BaCuZnAl [R3m, No. 160] by r2SCAN+SOC => mean atomic volume 24.0 Å^3/atom
Ca2CdH6 [Fm-3m] by r2SCAN (remark: without LO-TO splitting) => highest phonon wavenumber at q = 0 (without LO–TO splitting) 1384 cm-1
Co2IrAl3 [P4/mmm] by HSE06 => elastic constant C13 121.6 GPa, elastic constant C33 238.5 GPa, elastic constant C44 145.2 GPa, max. atomic spin moment m_s 0.840 μ_B, VRH Poisson's ratio 0.229, longitudinal wave velocity of the polycrystalline aggregate 6.177 km s⁻¹
Nb [Fddd, No. 70], under 9 GPa pressure by PET-MAD-S 1.6 (machine-learned potential) (remark: without LO-TO splitting) => highest phonon wavenumber at q = 0 (without LO–TO splitting) 224 cm-1
Mg5Si [P-62m, No. 189] by PBEsol => compression modulus 44 GPa
Ga4Bi2AsSb [P3m1, No. 156] by PBEsol => lowest ω_opt(Γ) (< 0 if imaginary) 23.95 cm-1
KTlGe [P-6m2, No. 187] by PBEsol => formation energy from the elements -0.02 eV/atom
KSnSeS2 [P1, No. 1] by LDA => harmonic average of the effective mass of holes over crystal directions 1.415 mₑ, excess enthalpy over a mechanical mixture of P-1 KSnS3 and P-1 KSnSe3 9.234 meV per atom
Bi2OS2 [P4/nmm, No. 129], +3% isotropic strain within the (001) plane by PET-MAD-S 1.6+D3(BJ) (machine-learned potential) => mean atomic volume 22.5 Å^3/atom
CoNiSn4 [R-3m, No. 166] by PET-OMat-S (machine-learned potential) => compression modulus 84 GPa
fluorite-type LuH2 [Fm-3m], +1.5% shear strain between [001] and [110] by optB88-vdW => near-Fermi-level density of states (DOS, window half-width ≈ 0.2 eV) 0.197 states/eV per atom, mean carrier speed at the Fermi energy 7.049 10⁵ m/s, elastic strain energy 0.593 meV per atom, stress in shear 1.190 GPa
ZrS2 [C2/m, No. 12] by LDA => mean atomic volume 21.2 Å^3/atom
In3Ga2P3Sb2 [R3m, No. 160], +1% uniaxial deformation along [1-100] by r2SCAN (remark: without LO-TO splitting) => highest phonon wavenumber at q = 0 (without LO–TO splitting) 353 cm-1
Zr2CB [P4mm, No. 99] by SevenNet-l3i5 (machine-learned potential) => elastic constant C44 85.60 GPa, VRH Poisson's ratio 0.249, longitudinal wave velocity of the polycrystalline aggregate 7.745 km s⁻¹, S-wave velocity of the polycrystalline material 4.475 km s⁻¹, Debye temperature Θ_D from the average sound velocity 615.0 K
CaGeAs2 [I-42d] by LDA (remark: doubtful: the gap is so narrow that the bands may be crossed or inverted) => calculated E_g^dir 0.604 eV
Ba2Ga3Si [P-6m2, No. 187] by HSE06 => formation energy from the elements -0.50 eV/atom
Sr2CuO4 [I4/mmm] by PBEsol+DMFT => largest persistent d-electron local moment in the paramagnet 0.043 μ_B, maximum instantaneous local moment of a d shell 0.921 μ_B, effective mass enhancement 1.085
Fe2BiSbO8 [Immm, No. 71], +1.6% uniaxial deformation along [100] by r2SCAN+rVV10 => max. atomic spin moment m_s 4.044 μ_B, elastic strain energy 2.586 meV per atom, uniaxial stress σ (positive in tension) 4.482 GPa
Sc5Ga3N8 [Pmmm] by PBEsol (remark: doubtful) => relative permittivity ε_r (electronic contribution, averaged over directions) 10.93, directionally averaged long-wavelength refractive index 3.305
PbNb2O6 [C2/m], +1.5% biaxial strain in the (001) plane by MACE-MPA-0 (machine-learned potential) => lowest ω_opt(Γ) (< 0 if imaginary) 50.49 cm-1
ScBiSb2Se2Te4 [Pm, No. 6], biaxially strained by +1.5% in the (010) plane, cell otherwise fixed by vdW-DF-C09 => elastic strain energy 3.737 meV per atom, mean in-plane stress (negative in compression) 1.255 GPa
TiZrGe [I4/mmm], on the lattice of TiVGe by r2SCAN => mean nearest-neighbour distance 2.460 angstrom, mean Zr-site bond distance (CN = 8) 2.637 angstrom
Ca2LaAlN [P4/mmm, No. 123] by PET-MAD-S 1.6 (machine-learned potential) => Voigt–Reuss–Hill shear modulus 39.61 GPa, Young's modulus E in the Hill approximation 96.80 GPa, elastic constant C11 94.58 GPa, elastic constant C12 29.16 GPa, elastic constant C13 39.20 GPa, elastic constant C33 125.5 GPa
Na2CoO2 [R-3m] by r2SCAN => max. atomic spin moment m_s 2.884 μ_B